First-principles data

Formula  Space group  Case  Theory  Remark  Specific surface energy [J/m²]
CdI2-type GeI2  P-3m1  (10-13) surface  optB86b-vdW  -  0.26
RbLaCu2Sb2  No. 164  (0001) surface  r2SCAN meta-GGA  -  0.40
niobium diphosphide (NbP2)  No. 12  (1 0 -1) surface  r2SCAN meta-GGA  -  1.23
Ca2Pd2Cd  Immm  (001) surface  r2SCAN meta-GGA  -  0.82
LiBaNiGe  No. 11  (0 0 1) surface, no spin  DFT (PBE)  -  0.36
HfTi2  No. 191  (11-21) surface  r2SCAN meta-GGA  -  2.17
CsPa2As3  No. 164  (0001) surface  DFT (PBE)  -  0.32
CdW2S7  No. 5  (0 1 0) surface  r²SCAN+rVV10  may be polar  0.34